Computed values

DD-PBE0 predicts that an O vacancy holding one H in amorphous In-Si oxide (In:Si = 14:1) (remark: a learned potential made the glass; not checked against measurements; leaves out levels buried in the valence band; some of its traps are shallow in r2SCAN, and may ionise in a larger cell) has a standard deviation over sites of the filled Kohn-Sham defect level (charge -1) of 0.34 eV.